According to rev-vdW-DF2, Cd2HgO3 (space group Cc) has an energy of mixing from HgO and CdO in the C2/c structure of 22.42 meV/atom.